DFT results

We ran r2SCAN+rVV10 on Ge(OH)Br in P-1 and found that its magnetization M is 0.0 μ_B/atom.
We ran the static χ⁽²⁾, static, by perturbation theory on LaBiO2I2 in Pmma and found that its static powder d_eff is 0.00 pm/V and its largest static nonlinear optical coefficient d for parallel polarisations is 0.00 pm/V.
We ran Boltzmann equation in r2SCAN+U, with Te's mass set to 79 on MnTeO3 in Pnma (temperature: 300, mass of: Te, mass: 79.0) and found that its mean fractional linewidth ⟨Γ/ω⟩ at T = 300 K from the phonon BTE (r2SCAN+U, one element assigned a different mass) is 4.17 %, its κC/(κP + κC) at T = 300 K (phonon BTE, r2SCAN+U, mass substitution on one element) is 19.35 %, its 4ph share of the total scattering rate of heat-carrying phonons at 300 K (r2SCAN+U phonon BTE, mass substitution on one element) is 9.4 % and its mean free path Λ50 at which the normalised cumulative κ_lat reaches 0.5 (r²SCAN+U BTE, one element's mass modified, T = 300 K) is 10.3 nm.
When BaNb2O6 in C2221 is calculated with r2SCANh, of the electrons alone, at long wavelengths, the birefringence magnitude is 0.089 and the refr. index is 2.145.
We ran PBEsol on LaCoSb2 in P4/nmm and found that its mean atomic volume is 23 Å³ per atom.
We ran r2SCAN on CrYO4F in C2/m and found that its magnetization M is 0.0 μ_B/atom.
When TiHf5C6 in C2/m is calculated with r2SCAN, the bulk modulus K is 245 GPa.
We ran r2SCAN on a (11-20) slab of Ga3Co2Sr in P6/mmm and found that its specific surface energy is 1.1 J/m2.
When Ag4Te5S in Pmmn is calculated with r2SCAN, the mass per unit volume is 6.54 g/cc, the energy above the convex hull of competing phases is 89 meV atom⁻¹, the cohesive energy of the solid is 2.56 eV/atom and the density of states at the Fermi energy is 0.52 per eV per atom.
We ran r2SCAN on Mg2ZnAs2 in P3m1 and found that its aa component of the lattice thermal conductivity tensor at 300 K (BTE with r2SCAN force constants) is 2.07 W m⁻¹ K⁻¹, its κL along b at 300 K (r2SCAN, phonon BTE) is 2.07 W m⁻¹ K⁻¹, its lattice thermal conductivity along [001] at 300 K obtained by solving the BTE with r2SCAN force constants is 1.20 W m⁻¹ K⁻¹, its phonon MFP at 50% of cumulative κL at 300 K from the Boltzmann transport equation with r2SCAN is 8.7 nm, its isotopically pure average lattice thermal conductivity at 300 K (r2SCAN, BTE) is 1.80 W m⁻¹ K⁻¹ and its 4ph scattering rate Γ_4ph normalised by the total rate for heat-carrying modes at 300 K (BTE with r2SCAN force constants) is 12.1 %.
When TlLi in Fd-3m is calculated with r2SCAN, the magnetization M is 0.0 μ_B/atom.
When FeSbO4 in Cmmm (start: r²SCAN) is calculated with G0W0 from r2SCAN, the Eg (G0W0/r2SCAN) is 3.03 eV, the spin-conserving Eg^dir (G0W0/r²SCAN) is 3.03 eV, the spin splitting of the conduction band edge (r2SCAN+G0W0) is 0.00 eV and the VBM spin splitting from G0W0 with an r2SCAN starting point is 0.00 eV.
When a (110) slab of Co2Y3Ge7 in Cmmm (no spin) is calculated with r2SCAN, the specific surface energy is 1.0 J/m2.
We ran r2SCAN+U on MnCa3O4 in C2/m and found that its mean atomic volume is 13 Å³ per atom.
When SnSr4N4 in P-1 is calculated with r2SCAN+rVV10, the bulk modulus K is 77 GPa.
We ran r2SCAN+U on Ba2MgGe2O7 in P-421m and found that its E_form is -2.7 eV/atom.
When GaMgAgSe3 in Cc is calculated with r2SCAN, the E_form is -0.8 eV/atom.
We ran G0W0 from HSE06 on GaGe2Sb in I-42d (start: HSE06) and found that its lowest direct HSE06+G0W0 bandgap is 0.43 eV and its difference between the lowest direct and fundamental band gaps (E_dir − Eg) from G₀W₀ on top of HSE06 is 0.00 eV.
When a (110) slab of MoNaK2F6 in Fm-3m is calculated with r2SCAN+U, the specific surface energy is 0.5 J/m2.
We ran r2SCAN on In3Rh4Mn in Im-3m and found that its rigidity modulus is 78 GPa and its Young modulus is 204 GPa.
When triclinic CaGe2O5 is calculated with r2SCAN, the computed band gap is 3.5 eV.
We ran PBEsol on Sc3SnB in Pm-3m and found that its rigidity modulus is 73 GPa and its Young modulus is 172 GPa.
We ran strained cells' stresses (r2SCAN+rVV10) on Sn2SiS6 in C2/c and found that its P-wave modulus (AMSET input) is 33 GPa.
When a (021) slab of Ni6WNb in Pmm2 (no spin) is calculated with r2SCAN, the specific surface energy is 2.6 J/m2.
When Rh4Mg3Sb in R-3m is calculated with r2SCAN, the r.m.s. velocity on the Fermi surface is 6.29 10⁵ m/s, the intraband plasma frequency for a-axis polarisation is 4.02 eV, the ħω_p,b is 4.02 eV and the c-axis plasma frequency is 3.99 eV.
We ran r2SCAN on a (42-1) slab of MoY2O6 in C2/c and found that its specific surface energy is 0.9 J/m2.
We ran r2SCAN on a (10-1) slab of Cu4CaP2 in P21/c and found that its specific surface energy is 0.9 J/m2.
We ran r2SCAN on ErIrGe in Pnma (remark: 4f moments left out) and found that its magnetization M is 0.0 μ_B/atom.
We ran isotropic Eliashberg theory in r2SCAN on Hf4N3 in R-3m and found that its r2SCAN-based critical temperature within the isotropic Migdal–Eliashberg formalism is 2.5 K.
When Sc6As5Se in C2/m is calculated with r2SCAN, the r2SCAN square-wire resistivity ρ (w = 8 nm, T = 300 K, any SOC correction included) is 55.0 micro-ohm cm, the Drude momentum relaxation time of electrons at 300 K in r2SCAN, with any spin-orbit coupling correction included is 26.6 fs, the Ziman resistivity ρe-ph at T = 77 K (r²SCAN plus SOC correction, if any) is 1.58 micro-ohm cm, the Drude plasma frequency from r2SCAN, SOC-corrected where applicable is 3.37 eV, the temperature coefficient of the phonon-limited resistivity at 300 K (r2SCAN, with any spin-orbit correction) is 0.390 % per K and the resistivity along the most resistive direction divided by that along the least resistive (r²SCAN, any spin-orbit correction included) is 1.03.
When ferroelectric LiTaO3 in R3c is calculated with r2SCANh, the static εr is 36. When it is measured, the static permittivity is 41.
We ran r2SCAN on Ru7Ba2O18 in P-1 and found that its bulk modulus K is 134 GPa.